DFT results

rev-vdW-DF2 run on Zn2In4Se5S3 (space group Pm) finished: energy of mixing ΔE_mix (reference states: ZnIn2S4 and ZnIn2Se4, both in space group R3m) = 2.220 meV/atom